Simulation summary

aminated (001) surface of monoclinic HfO2 with 3.8 bridging NH2 and 3.8 bridging OH groups per nm², F atom (bonded to 2 Hf of the surface) of reacted NF3 (split into F2N (on N) and F (on Hf)), coverage 0.95 per nm²; r2SCAN on r2SCAN+rVV10 geometries (remark: the surface is metastable, as it has a lower form; other products may be lower); Bader charge of F (ground state) -0.76 e; Bader charge of F (with the core hole, counting its charge) -0.01 e; adsorbate's gain of Bader electrons with the core hole (which overstates the charge transfer) 0.21
clean α-Al2O3(0001), F atom (bonded to S; F-S 1.54 Å) of intact adsorbed SF4, coverage 0.73 per nm²; r2SCAN on r2SCAN+rVV10 geometries (remark: partly dissociated, with a bond stretched by over 18%; at best metastable, as a reacted form is lower); Bader charge of F (ground state) -0.66 e